Calculated properties

Within r2SCAN+rVV10, an individual In atom on the (111) surface of Ni (remark: this method missed its lab check on metal adatoms) is found to have an adsorption energy relative to the free atom (negative = bound) of -3.414 eV.